Ni(111) on BaF2(111) (fluorite structure) by r²SCAN+rVV10 with HSE06 band edges → E_c − E_F at the interface 3.50 eV
orthorhombic Pd3S (001)/hexagonal BN (0001) stack by r²SCAN+rVV10 with HSE06 band edges (remark: this method failed a lab check: a barrier's change between two metals on one substrate) → E_c − E_F at the interface 2.65 eV, E_F − E_v at the interface 2.87 eV